Simulation summary

crystal	space group	case	theory	remark	work function [eV]
Zr₄C₂TeSe(11-20) surface	P-6m2, hexagonal	5.2 Å slab	HSE06 hybrid DFT	-	3.7
ScNbSi(100) surface	P4/nmm, tetragonal	9.6 Å slab	DFT (PBEsol)	-	3.8
La₅FeAg₂(010) surface	Pbam, orthorhombic	18.3 Å slab	MS-PBEl	-	2.8
Ir₂O₂F₃(001) surface	C2/c, monoclinic	13.6 Å slab	BEEF-vdW	-	6.3
ZrPtGa₂(001) surface	Pnma, orthorhombic	4.9 Å slab	HSE12	-	4.4
ordered SnS₁.₅Te₀.₅	Pmc2₁, orthorhombic	atomically thin sheet, thickness of 2 layers	DFT-LDA	doubtful	5.9
Co₂GaGe₂(0001) surface	P-3m1, trigonal	18.9 Å slab	DFT-LDA	-	4.7
CaNbRh₂	-	thin (110)-oriented layer, approximately 9 Å thick, indexed in the ordered unit cell, with Li on the outermost Ca sites	DFT-LDA	-	4.3
PtV2Se6	C2/m	sheet, 1 layer	HSE06+D3(BJ)	-	5.7
Ca₃Pt₄Si₂(010) surface	C2/m, monoclinic	6.4 Å slab	DFT (PBEsol)	-	3.4
IrGe(100) surface	Pnma, orthorhombic	13.9 Å slab	DFT-LDA	-	5.0
NaRhF₆(001) surface	Fm-3m, cubic	12.5 Å slab	r2SCAN meta-GGA	doubtful: the run may have ended in a false, metastable or unconverged electronic or spin state	8.0
BaSr₂FeO₅	-	thin (010)-oriented layer, approximately 12 Å thick, indexed in the ordered unit cell, with Se on the outermost O sites	DFT (PBEsol)	doubtful	4.1
Ru₃Ir₂NiAl₂(110) surface	P4/mmm, tetragonal	3.9 Å slab	r2SCAN+rVV10	-	5.0
Zr₄N₅(100) surface	I4/m, tetragonal	7.2 Å slab	MS0	-	1.9
Mn₂CoNi(100) surface	I-4m2, tetragonal	5.2 Å slab	HSE06 hybrid DFT	doubtful	4.0
La₂SnSe₅	-	thin (100)-oriented layer, approximately 12 Å thick, indexed in the ordered unit cell, with Te on the outermost Se sites	rev-vdW-DF2	doubtful	5.3
Zr₃Ir₂PdAl₃(10-10) surface	P-62m, hexagonal	18.5 Å slab	BEEF-vdW	-	4.1
NiAuSnSb(11-20) surface	P3m1, trigonal	6.2 Å slab	DFT-LDA	-	4.8
Hf₄CN₃(110) surface	P4/mmm, tetragonal	6.8 Å slab	DFT (PBEsol)	doubtful	2.6
Zr₃Ag₅	-	thin (110)-oriented layer, roughly 7 Å in thickness, outermost Ag sites occupied by Mg	HSE06 hybrid DFT	-	4.1
MgAu₄CuAl₂(10-10) surface	R-3m, rhombohedral	6.4 Å slab	r2SCAN+D3(BJ)-ATM	doubtful: the cells may differ in a second way, such as a distortion that only some of them made, so their differences needn't come from the stated change	4.4
SiAs	-	neutral As on the Si site (As_Si) (site 2 of 3) in a sheet, 36-site supercell	mBEEF	-	4.2
FrHPo(010) surface	Amm2, orthorhombic	6.2 Å slab	r2SCAN meta-GGA	-	2.1
Ti₂Ta₂NbRu₅(110) surface	P4/mmm, tetragonal	8.6 Å slab	HSE06 hybrid DFT	-	4.7
Ta₂WCo₉(0001) surface	P-3m1, trigonal	12.4 Å slab	HSE06 hybrid DFT	-	5.1
CaLaS₂	-	thin (110)-oriented layer, ~12 Å thick ({100} of the parent cubic lattice)	MS0	-	1.7
Zr₂AgAl₂(100) surface	P4/mbm, tetragonal	13.2 Å slab	r2SCAN+SOC	doubtful: the k-mesh, or the interpolation on it, may be too coarse	3.8
MgInBi	Pnma	(010) surface, 10.0 Å film	HSE06 hybrid DFT	-	3.8
LaAgCu	-	(110) film, about 8 Å thick (on the ordered crystal's own axes), with Lu for the outermost La	HSE06 hybrid DFT	-	2.9
OsAl	-	(110) film, about 11 Å thick, with Ir for the outermost Os	PBEsol+SOC	-	5.1
SrFeCoSi₂(100) surface	I-4m2, tetragonal	7.9 Å slab	HSE06 hybrid DFT	doubtful	3.8